DFT results

Task: estimate the r²SCAN result for an O atom (bonded to 3 In and 1 Zn; 3.60 Å from the defect) at an O vacancy holding one H (charge +1; as H on metal; the missing O was bonded to 3 In; nearest metals In at 1.7 Å, In at 2.0 Å, In at 3.3 Å, Zn at 3.5 Å and In at 3.6 Å) in amorphous indium zinc oxide with an atomic In:Zn ratio of 2:1 (remark: such values missed their lab check; a learned potential made the glass; includes a lasting rearrangement of the glass).
Answer: C_Q(¹⁷O) -2.46 MHz and asymmetry parameter η of the electric field gradient tensor 0.31

Q: What does r²SCAN give for an O atom (bonded to 1 In, 1 Ga and 2 Zn; 3.66 Å from the defect) at interstitial H (charge +1; as a hydroxyl; nearest metals In at 2.6 Å, In at 2.6 Å, In at 2.6 Å, Zn at 2.7 Å and Zn at 3.0 Å) in InGaZnO₄ quenched into the amorphous state at 3 K ps⁻¹ (remark: such values missed their lab check; a learned potential made the glass)?
A: The C_Q(¹⁷O) is 2.96 MHz and the asymmetry parameter η of the electric field gradient tensor is 0.40.

Q: What does HSE06 on r²SCAN geometries give for an O atom (bonded to 2 In and 2 Zn; 3.72 Å from the defect) at interstitial H (charge -1; as a hydroxyl; nearest metals In at 2.4 Å, In at 2.7 Å, In at 2.8 Å, In at 2.8 Å and Zn at 3.2 Å) in amorphous indium zinc oxide with an atomic In:Zn ratio of 5:1 (remark: such values missed their lab check; a learned potential made the glass; it may ionize in a larger cell; metals trap two of the electrons, and in HSE06 such forms are almost never as stable as charge +1; includes a lasting rearrangement of the glass)?
A: The C_Q(¹⁷O) is 2.39 MHz.

Task: estimate the r²SCAN with semicore states result for an O atom (bonded to 2 In, 1 Ga and 1 Zn at 1.96 to 2.25 Å) in amorphous indium gallium zinc oxide with an atomic ratio of In:Ga:Zn = 2:1:3 (defect-free, melt-quenched sample 3) (remark: such values missed their lab check; a learned potential made the glass).
Answer: C_Q(¹⁷O) 1.65 MHz